Calculated properties

Compound, System, Theory, Remark, Al 2p3/2 core-level shift with respect to Al bound to 3 Cl atoms in gaseous AlCl3 [eV]
bare (0001) surface of α-Al2O3, "Al atom (bonded to 3 Cl, and to 3 O of the surface) of intact adsorbed AlCl3, adsorbed at an areal density of 0.73/nm²", HSE06 ΔSCF on r2SCAN+rVV10 geometries, not checked against measurements, -2.01